Computed values

LaY₃Te₄ (space group Cmmm), neutral Te vacancy defect (next to 1 La and 5 Y), 48-site supercell / GGA-PBEsol / DOS within ~0.4 eV of EF: 0.633 states/eV per atom
beta′-Mg₉Si₅, In-on-Si substitution (site 3 of 3), substitution level 1/10 / r²SCAN / DOS within ~0.4 eV of EF: 0.151 states/eV per atom
MoIrSi (space group Pnma), neutral Mo-on-Ir antisite defect, 24-site supercell / r²SCAN-L / DOS within ~0.4 eV of EF: 0.662 states/eV per atom
WMoRuNi (space group Pmmm) / r²SCAN / DOS within ~0.4 eV of EF: 0.604 states/eV per atom
Y₄Se₃O₂ (space group C2/m) / GGA-PBEsol / DOS within ~0.4 eV of EF: 0.318 states/eV per atom
LaB₂C (space group R-3m), Y-on-La substitution (3-fold site), substitution level 1/6 / HISS / DOS within ~0.4 eV of EF: 0.198 states/eV per atom
Ru₇Ir₃ (space group P-6m2), Cu-on-Ru substitution (site 1 of 4), x_Cu = 4.76% / SCAN+rVV10 / DOS within ~0.4 eV of EF: 0.835 states/eV per atom
Ta13W3 (space group Amm2) / r²SCAN+D3(BJ)-ATM / DOS within ~0.4 eV of EF: 1.095 states/eV per atom